Calculated properties

## kesterite Cu2ZnSnSe4, substitutional Zr impurity at the Sn site, 1 out of 5
r2SCAN results
calculated widest gap near the Fermi level: 0.345 eV
calculated gap between filled and empty levels: 0.345 eV
observed: undoped Cu2ZnSnSe4 (tetragonal, I-4): band gap 1.0 eV

## ordered Hg0.5Zn0.5S (space group R3m, rhombohedral)
HSE06 results
calculated widest gap near the Fermi level: 1.413 eV
calculated gap between filled and empty levels: 1.413 eV

## Fr2TaSCl5 (space group I4mm, tetragonal), neutral Cl self-interstitial, supercell of 36 atoms
DD-r²SCANH results
remark: doubtful
calculated widest gap near the Fermi level: 3.041 eV
calculated gap between filled and empty levels: 3.041 eV

## ordered ZnS0.25Se0.75 (space group Amm2, orthorhombic), substitutional B impurity at the Zn site (next to 4 Se), 1 out of 16
PBEsol results
calculated widest gap near the Fermi level: 1.363 eV
calculated gap between filled and empty levels: 0.000 eV